At the r2SCAN level, a substitutional Re impurity at the Si site in β-silicon nitride (μ_tot(q = -5) = 2 μB, μ_tot(q = -6) = 1 μB) (remark: an unsure charge correction; such values missed their lab check) shows a reorganization energy in charge state -5, from the optimized geometry of charge state -6 of 0.71 eV, an electron–phonon coupling strength (Huang–Rhys factor) in charge state -5, from the geometry of charge state -6 of 13, an effective mode energy in charge state -5, one-dimensional -5/-6 configuration coordinate of 45 meV, a reorganization energy in charge state -6, from the optimized geometry of charge state -5 of 0.77 eV, an electron–phonon coupling strength (Huang–Rhys factor) in charge state -6, from the geometry of charge state -5 of 14 and an effective mode energy in charge state -6, one-dimensional -5/-6 configuration coordinate of 46 meV.